Simulation summary

With binary-encounter-Bethe (BEB) theory on Hartree-Fock orbitals with an ωB97M-V threshold, we obtain for gaseous GeCl3(O2CH) (name: trichloro(formato)germane) (remark: not checked against measurements) a peak total electron-impact ionisation cross-section of 15.5 Å² and an electron impact energy at maximum σ_ion of 80 eV. With binary-encounter-Bethe (BEB) theory on Hartree-Fock orbitals with an ωB97M-V threshold, we obtain for gaseous LaCl2(NMe2) (name: dichloro(dimethylamido)lanthanum) (remark: not checked against measurements; Hartree-Fock's electronic state may differ from DFT's) a peak total electron-impact ionisation cross-section of 19.1 Å² and an electron impact energy at maximum σ_ion of 72 eV. With binary-encounter-Bethe (BEB) theory on Hartree-Fock orbitals with an ωB97M-V threshold, we obtain for gaseous LaS (name: lanthanum monosulfide) (remark: not checked against measurements; Hartree-Fock's electronic state may differ from DFT's) a peak total electron-impact ionisation cross-section of 12.6 Å² and an electron impact energy at maximum σ_ion of 44 eV. With binary-encounter-Bethe (BEB) theory on Hartree-Fock orbitals with an ωB97M-V threshold, we obtain for gaseous Ni(CO)3 (name: tricarbonylnickel) (remark: not checked against measurements; its ionization threshold is unsure; Hartree-Fock's electronic state may differ from DFT's) a peak total electron-impact ionisation cross-section of 10.9 Å² and an electron impact energy at maximum σ_ion of 110 eV. Calculations on gaseous GeMe2I2 (name: diiododimethylgermane) with binary-encounter-Bethe (BEB) theory on Hartree-Fock orbitals with an ωB97M-V threshold (remark: not checked against measurements) yield a peak total electron-impact ionisation cross-section of 19.3 Å² and an electron impact energy at maximum σ_ion of 60 eV. Calculations on gaseous BH2(iPr) (name: isopropylborane) with binary-encounter-Bethe (BEB) theory on Hartree-Fock orbitals with an ωB97M-V threshold (remark: not checked against measurements) yield a peak total electron-impact ionisation cross-section of 10.8 Å² and an electron impact energy at maximum σ_ion of 73 eV. With binary-encounter-Bethe (BEB) theory on Hartree-Fock orbitals with an ωB97M-V threshold, we obtain for gaseous AlH3(thf) (name: trihydrido(tetrahydrofuran)aluminium) (remark: not checked against measurements) a peak total electron-impact ionisation cross-section of 15.1 Å² and an electron impact energy at maximum σ_ion of 72 eV. With binary-encounter-Bethe (BEB) theory on Hartree-Fock orbitals with an ωB97M-V threshold, we obtain for gaseous CuI (name: copper monoiodide) (remark: not checked against measurements; its ionization threshold is unsure; Hartree-Fock's electronic state may differ from DFT's) a peak total electron-impact ionisation cross-section of 9.21 Å² and an electron impact energy at maximum σ_ion of 59 eV. Calculations on gaseous SiHFBr (name: bromofluorosilyl radical) with binary-encounter-Bethe (BEB) theory on Hartree-Fock orbitals with an ωB97M-V threshold (remark: not checked against measurements) yield a peak total electron-impact ionisation cross-section of 7.87 Å² and an electron impact energy at maximum σ_ion of 70 eV. Calculations on gaseous InHBr (name: bromohydridoindium) with binary-encounter-Bethe (BEB) theory on Hartree-Fock orbitals with an ωB97M-V threshold (remark: not checked against measurements) yield a peak total electron-impact ionisation cross-section of 8.79 Å² and an electron impact energy at maximum σ_ion of 62 eV. With binary-encounter-Bethe (BEB) theory on Hartree-Fock orbitals with an ωB97M-V threshold, we obtain for gaseous GeMe3F (name: fluorotrimethylgermane) (remark: not checked against measurements) a peak total electron-impact ionisation cross-section of 12.5 Å² and an electron impact energy at maximum σ_ion of 78 eV. Calculations on gaseous V(OMe)2 (name: dimethoxovanadium) with binary-encounter-Bethe (BEB) theory on Hartree-Fock orbitals with an ωB97M-V threshold (remark: not checked against measurements; Hartree-Fock's electronic state may differ from DFT's) yield a peak total electron-impact ionisation cross-section of 12.3 Å² and an electron impact energy at maximum σ_ion of 86 eV. With binary-encounter-Bethe (BEB) theory on Hartree-Fock orbitals with an ωB97M-V threshold, we obtain for gaseous TeO3 (name: tellurium trioxide) (remark: not checked against measurements) a peak total electron-impact ionisation cross-section of 7.37 Å² and an electron impact energy at maximum σ_ion of 92 eV. Calculations on gaseous GaMe(NMe2) (name: (dimethylamido)(methyl)gallium) with binary-encounter-Bethe (BEB) theory on Hartree-Fock orbitals with an ωB97M-V threshold (remark: not checked against measurements) yield a peak total electron-impact ionisation cross-section of 14.0 Å² and an electron impact energy at maximum σ_ion of 74 eV. Calculations on gaseous AuS (name: gold monosulfide) with binary-encounter-Bethe (BEB) theory on Hartree-Fock orbitals with an ωB97M-V threshold (remark: not checked against measurements; Hartree-Fock's electronic state may differ from DFT's) yield a peak total electron-impact ionisation cross-section of 9.54 Å² and an electron impact energy at maximum σ_ion of 68 eV. With binary-encounter-Bethe (BEB) theory on Hartree-Fock orbitals with an ωB97M-V threshold, we obtain for gaseous SnOF2 (name: difluorooxotin) a peak total electron-impact ionisation cross-section of 6.37 Å².